crystal  space group  system  method  result
InAl4PSb4  I-4  -  BEEF-vdW  hole eff. mass (directional harmonic avg.) 0.187 m0
Cd5SSe3Te  R3m  at 8 GPa  HSEsol  calculated min. direct gap 0.932 eV